* grain-boundary diffusion of Ta in the Σ9 (114)[1-10] symmetric tilt boundary of bcc Mo: RPBE (remark: the same calculation in r2SCAN missed its lab check) segregation energy from its most stable site in bulk Mo (negative if bound) -0.39 eV